Simulation summary

At the DFT-r2SCAN level, VNi6Ga [P4/mmm, tetragonal] shows a stiffness coefficient c11 of 320 GPa, a stiffness coefficient c12 of 174 GPa, a stiffness coefficient c13 of 176 GPa, a stiffness coefficient c33 of 310 GPa, a stiffness coefficient c44 of 144 GPa and a stiffness coefficient c66 of 149 GPa. At the DFT-r2SCAN level, KTaV2O8 [Pnma, orthorhombic] shows a stiffness coefficient c11 of 25.5 GPa, a stiffness coefficient c12 of 18.2 GPa, a stiffness coefficient c13 of 8.6 GPa, a stiffness coefficient c22 of 136 GPa, a stiffness coefficient c23 of 14.8 GPa and a stiffness coefficient c33 of 54.5 GPa. According to r2SCAN+rVV10, CaLa3Se4 [Cmmm, orthorhombic] has a stiffness coefficient c11 of 118 GPa, a stiffness coefficient c12 of 18.8 GPa, a stiffness coefficient c13 of 73.3 GPa, a stiffness coefficient c22 of 173 GPa, a stiffness coefficient c23 of 17.9 GPa and a stiffness coefficient c33 of 117 GPa. According to DFT-r2SCAN, Zn3Ta2O8 [C2/c, monoclinic] has a stiffness coefficient c11 of 240 GPa, a stiffness coefficient c12 of 120 GPa, a stiffness coefficient c13 of 109 GPa, a stiffness coefficient c22 of 169 GPa, a stiffness coefficient c23 of 106 GPa and a stiffness coefficient c33 of 155 GPa. According to r2SCAN+U, Fe3TiV2(PO4)6 [P1, triclinic] has a stiffness coefficient c11 of 200 GPa, a stiffness coefficient c12 of 120 GPa, a stiffness coefficient c13 of 113 GPa, a stiffness coefficient c22 of 220 GPa, a stiffness coefficient c23 of 117 GPa and a stiffness coefficient c33 of 232 GPa. According to DFT-r2SCAN, Mn3Rh2Se8 [C2/m, monoclinic] has a stiffness coefficient c46 of 3.2 GPa. At the DFT-r2SCAN level, Cu2ZnO4 [Fd-3m, cubic] shows a stiffness coefficient c11 of 252 GPa, a stiffness coefficient c12 of 152 GPa and a stiffness coefficient c44 of 87.7 GPa. At the DFT-r2SCAN level, chalcopyrite ZnSiAs2 [I-42d, tetragonal] shows a stiffness coefficient c11 of 123 GPa, a stiffness coefficient c12 of 52.2 GPa, a stiffness coefficient c13 of 56.0 GPa, a stiffness coefficient c33 of 119 GPa, a stiffness coefficient c44 of 63.5 GPa and a stiffness coefficient c66 of 60.9 GPa. At the r2SCAN+rVV10 level, Ba12RhPt5 [C2/m] shows a stiffness coefficient c11 of 36.9 GPa, a stiffness coefficient c12 of 12.9 GPa, a stiffness coefficient c13 of 8.5 GPa, a stiffness coefficient c22 of 36.8 GPa, a stiffness coefficient c23 of 8.4 GPa and a stiffness coefficient c33 of 16.9 GPa. According to r2SCAN+rVV10, BaP [P-62m, hexagonal] has a stiffness coefficient c11 of 62.5 GPa, a stiffness coefficient c12 of 31.8 GPa, a stiffness coefficient c13 of 28.9 GPa, a stiffness coefficient c33 of 65.8 GPa and a stiffness coefficient c44 of 23.5 GPa. According to DFT-r2SCAN, PtSbSe [Pmn21] has a stiffness coefficient c11 of 155 GPa, a stiffness coefficient c12 of 82.7 GPa, a stiffness coefficient c13 of 77.5 GPa, a stiffness coefficient c22 of 146 GPa, a stiffness coefficient c23 of 87.3 GPa and a stiffness coefficient c33 of 170 GPa. According to DFT-r2SCAN, YCuW2O8 [P-1, triclinic] has a stiffness coefficient c24 of 5.4 GPa, a stiffness coefficient c25 of 11.6 GPa, a stiffness coefficient c26 of -39.5 GPa, a stiffness coefficient c34 of 5.4 GPa, a stiffness coefficient c35 of -13.7 GPa and a stiffness coefficient c36 of -21.1 GPa. At the r2SCAN+rVV10 level, Ca3SnTe4 [Cmmm] shows a stiffness coefficient c44 of 17.5 GPa, a stiffness coefficient c55 of 45.7 GPa and a stiffness coefficient c66 of 17.7 GPa. At the r2SCAN+rVV10 level, SrSc2Te4 [Pnma, orthorhombic] shows a stiffness coefficient c44 of 32.9 GPa, a stiffness coefficient c55 of 21.4 GPa and a stiffness coefficient c66 of 24.4 GPa. At the DFT-r2SCAN level, Y2Ni3AuGa4 [P-4m2, tetragonal] shows a stiffness coefficient c11 of 158 GPa, a stiffness coefficient c12 of 86.1 GPa, a stiffness coefficient c13 of 106 GPa, a stiffness coefficient c33 of 162 GPa, a stiffness coefficient c44 of 51.8 GPa and a stiffness coefficient c66 of 29.5 GPa. At the DFT-r2SCAN level, NiCuAuZn [Pmmm] shows a stiffness coefficient c11 of 218 GPa, a stiffness coefficient c12 of 142 GPa, a stiffness coefficient c13 of 134 GPa, a stiffness coefficient c22 of 217 GPa, a stiffness coefficient c23 of 141 GPa and a stiffness coefficient c33 of 223 GPa.